compound & space group & case & theory & remark & result \\
\hline
cubic RhAl (rhodium aluminide) & #221 & under uniaxial tension along [110], all other stress components relaxed & r2SCAN & past the first instability in r2SCAN & stored elastic energy at 10% elongation 104.3 meV/atom; stored elastic energy at 12.5% elongation 154.5 meV/atom; stored elastic energy at 15% elongation 210.8 meV/atom; stored elastic energy at 17.5% elongation 271.3 meV/atom; stored elastic energy at 20% elongation 334.7 meV/atom; stored elastic energy at 22.5% elongation 399.7 meV/atom \\
β-Si3N4(0001) surface terminated with 6.0 NH2 and 6.0 NH per nm² & - & band of the bend of NH bonded to Ru and Si (mixed with the bend of NH bonded to two Si; rock of CH2 bonded to two C; the lower in wavenumber of 2 such; one mode per cell) at the reacting site after the step N-H* + Ru(EtCp)(dmpd) → N-Ru(EtCp)* + Hdmpd (dmpd = 2,4-dimethylpentadienyl), 1.5 nm² surface cell & r2SCAN+rVV10 & the product may have lower forms & relative contribution of the named vibration to the band 29 % \\
wurtzite GaN & P63mc & Zn on Ga's site next to interstitial F, charge 0, atom: Zn with 3 N at 1.93 to 1.99 Å, 1 F at 1.94 Å and 1 Ga at 2.73 Å, part of the defect & HSE06 ΔSCF on r2SCAN geometries & such values missed their lab check, which had only other elements & Zn 2p binding energy minus that of zinc substituting for gallium in charge state -1 1.07 eV \\
dimerized Ge(100)-(2×1) surface with one Cl per dimer atom, after 18.8 O/nm² are adsorbed & - & removal of one surface atom as GeO(g), 1.28 nm² supercell & rev-vdW-DF2//r2SCAN+rVV10 & not checked against measurements; a rebuilt layer, which a real surface needn't reach; an upper bound & lowest-energy removal cost among the sites examined, any ligands taken off the surface 2.12 eV \\
a-InGaO (In:Ga = 2:1) & - & Ga atom (bonded to 4 O; 4.00 Å from the defect) at interstitial H (charge -1; as H on metal; nearest metals In at 1.7 Å, In at 2.7 Å, In at 2.9 Å, In at 3.3 Å and In at 3.4 Å) & r2SCAN & such values missed their lab check; a learned potential made the glass; usually not the lowest form at this charge; includes a lasting rearrangement of the glass & ⁷¹Ga quadrupole coupling C_Q (eQV_zz/h) 25.8 MHz; η (EFG) 0.69 \\
bare monoclinic WO3(001) & - & etch step *W + *OH + HCl(g) → *W-Cl + H2O(g) (HCl turning OH into H2O; once the site has reacted with 1 HCl), 1.08 nm² cell & RPBE//r2SCAN+rVV10 & not checked against measurements; a better way to the gas may need less & ΔE_des of the gaseous product 1.60 eV \\
H2 dissociation (H2* → 2 H*) on Ru(0001) with 5.9 preadsorbed C2H5 per nm² & - & supercell area of 1.02 nm² & harmonic transition-state theory on RPBE//rev-vdW-DF2 & no saddle, as the path falls straight to the products & log10 of the reverse rate coefficient in s⁻¹ per surface site at 300 °C, for unit coverages of the reacting species 4.6 \\
bare monoclinic ZrO2(001) & - & Cl atom (in ClMoO2; bonded to Mo) of reacted MoO2Cl2 (split into ClMoO2 (on O and Zr) and Cl (on Zr)), coverage 0.93 per nm² & r2SCAN ΔSCF on r2SCAN+rVV10 geometries & its lab check passed, but had no case like this; the surface is metastable, as it has a lower form; other products may be lower & binding energy Eb of the chlorine 2p3/2 level with respect to the vacuum level of the surface without adsorbates (calibrated to one measured line) 204.80 eV \\